YInO₃ (yttrium indium oxide) (space group R32)
functional: r2SCAN
a: 5.632 Å
c-axis length: 15.02 Å

MgZnO2 (space group P3m1)
functional: r2SCAN
remark: doubtful: it includes the strain energy of another functional's geometry
E_f: -2.30 eV atom⁻¹

CsInI2 (space group P-3m1), (10-10) surface, 13.4 Å film
functional: HSE06@PBE
ionisation energy: 5.59 eV

Mg3GaAlO6 (space group R3m), Cl substituting for O (site 4 of 6), 1 in 24
functional: r2SCAN
remark: doubtful
total spin moment ms of the cell: 0.125 μ_B
maximum atom-resolved spin moment: 0.011 μ_B

Cu₂NiSn (space group Ama2)
functional: MACE-MPA-0 (machine-learned potential)
K0: 123 GPa

BaPtP (space group P2₁3), point defect K(Ba), 1 out of 8
functional: MACE-MPA-0 (machine-learned potential)
substitutional energy: 1.26 eV

Hg7Se2Te5 (space group Cm)
functional: LDA
E_f: -0.15 eV atom⁻¹

zinc-blende aluminum phosphide, neutral point defect P(Al), 54-atom supercell, P-rich conditions
functional: PBE
remark: doubtful: it includes the strain energy of another functional's geometry
formation energy E_f: 1.69 eV

Hg2AsI (space group R3m), (11-20) surface, 8.9 Å film
functional: LDA
ionisation energy: 5.34 eV

GeBi₄Te₇ (space group P-3m1)
functional: rVV10
calculated widest DOS gap near the Fermi level EF: 0.390 eV
calculated occupied-unoccupied gap: 0.390 eV
observed: band gap 0.21 eV (electrical resistivity)

Ge₂BiSbTe₅ (space group R3m)
functional: r2SCAN+rVV10
a: 4.233 Å
c-axis length: 54.07 Å

ordered Sn₀.₁₂₅Ge₀.₇₅Si₀.₁₂₅ (space group P3m1), neutral point defect V(Sn), 32-atom host supercell
functional: GFN1-xTB (tight binding)
electronic density of states near the Fermi level (within about 0.4 eV): 0.309 states/eV per atom